Simulation summary

[rVV10] UAs (space group Fm-3m), (001) surface, 11.4 Å film: work function = 3.98 eV
[r2SCAN+D3(BJ)-ATM] V2MoAu (space group P4/mmm), neutral V-on-Au antisite, 32-atom cell, from the pure elements: formation enthalpy = -0.02 eV
[HSE06] V6B3C (space group No. 12) (remark: doubtful: it includes the strain energy of another functional's geometry): heat of formation = -0.63 eV atom⁻¹
[r2SCAN+rVV10] La3Cu4P4O2 (space group I4/mmm), (101) surface, 3.9 Å film (remark: doubtful): work function = 4.39 eV
[r²SCAN] LaZr2Sn(001) (space group No. 63), t_film = 8.8 Å (remark: doubtful: it includes the strain energy of another functional's geometry): surface energy γ = 1.38 J/m²
[r²SCAN] YNb2Pd9 (space group No. 139), Y_Pd^× (site 3 of 4), 24-atom supercell, elemental reference states: formation enthalpy = 1.19 eV
[HSE06] CaMg14Hf (space group No. 187), V_Mg^× (next to 2 Hf and 10 Mg), simulation box of 32 atoms: DOS near EF (about ±0.4 eV) = 0.470 states/eV per atom
[vdW-DF2] MnAuZn2(100) (space group No. 119), t_film = 8.0 Å: DOS near EF (about ±0.2 eV) = 0.533 states/eV per atom, spin polarization near the Fermi level = -40.64 %, highest spin magnetic moment among all atomic sites = 4.047 Bohr magnetons
[GGA-PBEsol] stannite Cu2CdSnSe4 (space group I-42m), Ni substituting for Sn, 1 in 4 (remark: doubtful: the moment doesn't fit the electron count, so bands are partly filled on this k-mesh): calculated E_LUMO − E_HOMO = 0.000 eV
[vdW-DF-cx] TiRu6Al5 (space group I4/mmm), neutral Al vacancy (site 2 of 3), 24-atom cell, from the pure elements (remark: doubtful: it includes the strain energy of another functional's geometry): formation enthalpy = 4.52 eV
[PBEsol+DMFT] Co3Ni (space group No. 187), Fe_Co (next to 9 Co and 3 Ni), 16.7% Fe-doped: max. long-lived d moment (PM state) = 1.502 Bohr magnetons, max. instantaneous d moment = 2.255 Bohr magnetons
[r²SCAN] Sr3YZn4(110) (space group No. 123), t_film = 10.6 Å: work function = 2.92 eV
[vdW-DF-C09] Ni8Sb(110) (space group No. 139), t_film = 10.6 Å: DOS near EF (about ±0.2 eV) = 1.599 states/eV per atom, spin polarization near the Fermi level = -46.79 %, highest spin magnetic moment among all atomic sites = 0.347 Bohr magnetons
[BLYP] AlB2-type tantalum diboride(11-20) (space group No. 191), t_film = 4.6 Å: DOS near EF (about ±0.2 eV) = 0.370 states/eV per atom
[LDA] Hf2TiS4Se2 (space group No. 164): heat of formation = -1.47 eV atom⁻¹
[PET-OMat-S (machine-learned potential)] HfTa2C2 (space group No. 71), V_Ta^×, 35-atom supercell, elemental reference states: formation enthalpy = 4.29 eV